Calculated properties

- Sn4SiGe5 (space group Imm2), Sb substituting for Sn (site 2 of 4), 25% Sb: PBE electronic DOS in a window of about ±0.4 eV centered on the Fermi energy 0.262 states/eV per atom